Pd3Cu3Ga2 in #47 by r²SCAN → elastic Debye temperature 339.2 K
MnW3Co8 in #115, on the lattice of NbW3Co8 by HSE12 → density of states within about 0.4 eV of the Fermi level 0.265 states/eV per atom, spin polarisation near the Fermi level -23.82 %, largest spin moment on one atom 4.138 μB
UCo4Al in #216 by HSE06 → density of states within about 0.2 eV of the Fermi level 0.601 states/eV per atom
Hf3GeSn2 in #156 by HSE06 → density of states within about 0.4 eV of the Fermi level 0.616 states/eV per atom
CoNiAs in #216 by PBEsol → bulk modulus 189 GPa
Na3AuTe2 in I4132 by r²SCAN (remark: doubtful) → hole mass (harmonic mean over directions) 2.107 m_e
CaTiPb2O6 in #99, +0.75% biaxial strain in the (001) plane by r²SCAN → mean electron effective mass 0.35 electron masses
NbMo2Se4Te2 in #187, +1.6% uniaxial strain along [11-20], other dimensions held by TM → net magnetic moment 0.06 μB per atom